Simulation summary

Formula  Symmetry  Case  Theory  Remark  Result
Ba8Sc2Cr4Hf5Ge2V2O20  P4/mmm  -  r2SCAN  the magnetic order is undecided  magnetic moment per atom 0.15 μ_B/atom
Ca2Fe3RhAs4  P42/mcm  double counting: fixed, bands: r2scan, kelvin: 600  r²SCAN+DMFT at 600 K with a fixed double counting, paramagnetic  -  Eg (DMFT, paramagnetic) 0.0 eV; DFT+DMFT mass enhancement factor 1.34; Sommerfeld constant per formula unit calculated within DMFT 12.1 mJ/(mol K²); maximum persistent local magnetic moment along one axis in the paramagnetic state (DMFT) 0.29 μ_B; highest DMFT-calculated instantaneous local moment along the quantization axis 1.76 μ_B